When RaSrMgSb2 in Cmc21 is calculated with r2SCAN+rVV10, the average Bader volume per Ra atom is 36.6 Å^3, the average Bader volume per Sr atom is 20.8 Å^3, the average Bader volume per Mg atom is 8.5 Å^3 and the average Bader volume per Sb atom is 58.2 Å^3. We ran r2SCAN+rVV10 on CsRbBeI4 in P21/m and found that its effective mass of electrons in the [10−1] direction is 0.33 m₀, its electron effective mass along [010] is 0.39 m₀ and its electron mass 24° off the [101] direction is 0.41 m₀. When Cs4TlCl6 in R-3, no. 148 is calculated with r2SCAN+rVV10, the formation enthalpy is -2.00 eV/atom. We ran r2SCAN+U on NiFeCrO4 in P21, no. 4 and found that its net spin moment is 0.43 μB per atom. Measurements on NiFeCrO4 (Fd-3m) find a saturation moment per atom of 0.1 μB (per formula unit, saturation at 0 K, neutron diffraction). We ran DFT (r2SCAN) on BaPt2Si in Pnma, no. 62 and found that its lightness (L*) is 74, its colour parameter a* is -2, its CIELAB yellow-blue coordinate b* is 10 and its chroma in the CIE L*a*b* colour space is 10. We ran r2SCAN+rVV10 on Bi2ZnSe4 in C2/m and found that its bulk elastic modulus is 36 GPa. When K3Cu2NiF9 in P-3m1, no. 164 is calculated with hybrid DFT (HSE06), the theoretical Eg^dir is 3.11 eV. When ZrPd2Zn2 in C2/m, no. 12 is calculated with DFT (r2SCAN), the wavelength of the dip in reflectivity is 390 nm and the R at the reflectance dip is 43 %.